Within r2SCAN meta-GGA, PtGeS (space group Pmn21) is found to have an enthalpy of formation of -0.65 eV/atom. Within r2SCAN meta-GGA, rhombohedral Sc₆MgS₈ (space group R3m) is found to have an enthalpy of formation of -2.11 eV/atom.